Calculated properties

When Sc5Ge3 (P63/mcm, No. 193) is calculated with r²SCAN, the compliances at 0 K (S11 + S12) is 4.15 1/TPa, the compliances at 0 K (S13) is -0.98 1/TPa and the compliances at 0 K (S33) is 7.09 1/TPa.
We ran r²SCAN on Ba5Bi2O9(O2) (C2, No. 5) (remark: has imaginary modes; without LO-TO splitting) and found that its top optical phonon is 848 cm-1.
When MgCd4Se5 (R3m, No. 160) is calculated with r²SCAN + SOC, the undoped carriers of each sign (900 K) is 1.3e+16 per cm³.
We ran r²SCAN on Ag2AsOF5 (Imm2, No. 44) (remark: has imaginary modes) and found that its electronic permittivity is 2.37, its refractive index is 1.54, its birefringence is 0.040, its reflectance below the gap is 0.045, its electronic polarisability is 11.5 Å³ per formula unit and its highest polar longitudinal frequency is 841 cm-1.